We ran HSE06@PBE on a sheet of BiSbTe3 (+0.5% biaxial strain in its plane) and found that its calculated band gap is 1.1 eV.
We ran DFT-LDA on Mo4SSe7 (Pm) and found that its calculated band gap is 0.7 eV.
When 1T-HfSe2 (P-3m1) ((0001) in-plane biaxial strain of -0.5%) is calculated with HSE06@PBE, the calculated band gap is 1.0 eV. Experiment gives unstrained HfSe2 (P-3m1) a band gap of 1.1 eV.
When Zr3C2 (P63/mmc) (at 2 GPa) is calculated with GGA-PBEsol, the calculated band gap is 0.0 eV.
We ran PBE0@PBE on tetragonal WO3 (P4/nmm) and found that its calculated band gap is 2.8 eV. Experiment gives WO3 (P21/c) a band gap of 2.8 eV (approximate).
When cubic NaNbO3 is calculated with GW (G0W0 from LDA), the calculated band gap is 2.8 eV. In the lab, it shows an optical gap of 3.29 eV (cubic, powder, polymerised gel synthesis, UV-visible absorption).
We ran GW (G0W0 from PBEsol) on ZrGeO4 (Cmmm) and found that its calculated band gap is 3.1 eV.
We ran r²SCAN on Zr3HfO8 (Pmmm) and found that its calculated band gap is 3.9 eV.
When AlB7N8 (Pmm2) (under 2 GPa pressure) is calculated with HSE06@PBE, the calculated band gap is 3.4 eV.
We ran GW (G0W0 from PBE) on rutile GeO2 (P42/mnm) and found that its calculated band gap is 3.1 eV. Experiment gives it a band gap of 4.68 eV (rutile).
We ran GGA-PBEsol on 4H-ZnS ((0001) in-plane biaxial strain of +2.4%) and found that its calculated band gap is 1.9 eV. As measured, unstrained ZnS (4H, P63mc) has a band gap of 3.85 eV.
When Zn2Cd4SeTe5 (Pmm2) (under biaxial strain of +2.4% in the (010) plane, other dimensions fixed) is calculated with PBE0@PBE, the calculated band gap is 1.9 eV.